Compound; Symmetry; Case; Method; Workfunction [eV]
MnMoNbTa; P4mm, tetragonal; (110)-oriented surface, 13.2 Å thick; DFT-PBEsol; 4.57
FeZn; P4/mmm, tetragonal; (110)-oriented surface, 7.1 Å thick; DFT (LDA); 4.49